Q: What does DFT-PBEsol give for trigonal MoW₂ (space group P3̄m1, trigonal) (on the lattice of TiW2)?
A: The electronic density of states near the Fermi level (within about 0.2 eV) is 0.491 states/eV per atom, the Fermi-surface average of vF is 8.035 10⁵ m/s, the Drude plasma energy ħω_p averaged over directions is 7.911 eV, the Drude plasma frequency for light polarized in the basal plane is 7.885 eV, the intraband plasma frequency ωp (E ∥ c) is 7.963 eV and the bulk resistivity × MFP, directional mean is 7.395 10⁻¹⁶ Ω m².

Task: estimate the DFT-PBEsol result for YSc2N3 (space group P-3m1) (-4.5% biaxial strain in the (0001) plane, other dimensions held).
Answer: electronic density of states near the Fermi level (within about 0.2 eV) 0.045 states/eV per atom, strain energy per atom 82.84 meV per atom and mean in-plane stress σ∥ (positive = tensile) -26.26 GPa

Q: What does vdW-DF-cx give for monoclinic FeNiI₄ (space group C2/m, monoclinic)?
A: The electronic density of states near the Fermi level (within about 0.2 eV) is 0.880 states/eV per atom, the spin polarization near the Fermi level is -84.85 % and the largest atomic spin magnetic moment is 3.498 Bohr magnetons.

Task: estimate the DFT-PBEsol result for rhombohedral RuCo₃Si₄ (space group R3, rhombohedral) (+1.5% biaxial strain in the (10-10) plane).
Answer: electronic density of states near the Fermi level (within about 0.2 eV) 0.584 states/eV per atom, spin polarization near the Fermi level -38.06 %, largest atomic spin magnetic moment 0.270 Bohr magnetons and mean in-plane stress σ∥ (positive = tensile) 5.950 GPa

Q: What does DFT-PBEsol give for tetragonal Co₂SiGe (space group P4/mmm, tetragonal) (-2% uniaxial strain along [110])?
A: The electronic density of states near the Fermi level (within about 0.2 eV) is 0.695 states/eV per atom, the Fermi-surface average of vF is 3.416 10⁵ m/s, the spin polarization near the Fermi level is -37.00 % and the largest atomic spin magnetic moment is 0.556 Bohr magnetons.

Q: What does DFT (LDA) give for tetragonal PbCd₄S₅ (space group I4/mmm, tetragonal)?
A: The electronic density of states near the Fermi level (within about 0.2 eV) is 0.097 states/eV per atom.

Task: estimate the DFT-PBE result for FeSi-type PtAl.
Answer: electronic density of states near the Fermi level (within about 0.2 eV) 0.179 states/eV per atom

Task: estimate the DFT-PBE result for monoclinic RhCuAl₂ (space group P2/m, monoclinic).
Answer: electronic density of states near the Fermi level (within about 0.2 eV) 0.337 states/eV per atom, Fermi-surface average of vF 6.946 10⁵ m/s, polycrystalline shear modulus in the Voigt-Reuss-Hill approximation 57.13 GPa, Young's modulus (Voigt–Reuss–Hill average) 151.0 GPa, Poisson's ratio (Hill) 0.322 and longitudinal wave velocity of the polycrystalline aggregate 5.764 km/s

Task: estimate the DFT-PBE result for hexagonal LaGa₂ (space group P6/mmm, hexagonal) (+1% biaxial strain in the (0001) plane, other dimensions held).
Answer: electronic density of states near the Fermi level (within about 0.2 eV) 0.535 states/eV per atom, Fermi-surface average of vF 4.702 10⁵ m/s, strain energy per atom 2.447 meV per atom and mean in-plane stress σ∥ (positive = tensile) 1.808 GPa

Task: estimate the LAK result for orthorhombic TaSi₃C₃Sn (space group Pmm2, orthorhombic).
Answer: electronic density of states near the Fermi level (within about 0.2 eV) 0.297 states/eV per atom

Q: What does DFT-PBE give for tetragonal BaCo₂As₂ (space group I4/mmm, tetragonal) (on the lattice of SrCo2As2)?
A: The electronic density of states near the Fermi level (within about 0.2 eV) is 0.714 states/eV per atom, the spin polarization near the Fermi level is 24.79 % and the largest atomic spin magnetic moment is 0.494 Bohr magnetons.

Task: estimate the DFT-PBE result for cubic BaFeO3 (space group Pm-3m).
Answer: electronic density of states near the Fermi level (within about 0.2 eV) 0.229 states/eV per atom, spin polarization near the Fermi level -22.89 % and largest atomic spin magnetic moment 2.845 Bohr magnetons

Task: estimate the DFT-PBE result for GeTiN2 (space group R-3m) (remark: doubtful).
Answer: electronic density of states near the Fermi level (within about 0.2 eV) 0.137 states/eV per atom

Task: estimate the r²SCAN+SOC result for trigonal TaNbP₂ (space group P3m1, trigonal) (remark: doubtful).
Answer: electronic density of states near the Fermi level (within about 0.2 eV) 0.411 states/eV per atom

Q: What does PBE+D3(BJ) give for tetragonal Ti₂Pd₃AlI₂ (space group I4̄m2, tetragonal)?
A: The electronic density of states near the Fermi level (within about 0.2 eV) is 0.874 states/eV per atom.

Task: estimate the PBE+rVV10L result for monoclinic Ni₄GeSi₃ (space group Pm, monoclinic) (-1% uniaxial strain along [010]).
Answer: electronic density of states near the Fermi level (within about 0.2 eV) 0.286 states/eV per atom